formula & theory & remark & Φ$_{m}$,eff [eV] \\
\hline
Y$_{3}$Ti/a-ZrO$_{2}$ & DFT (r2SCAN) & a learned potential made the glass; this method failed a lab check: effective work function on HfO₂ & 3.55 \\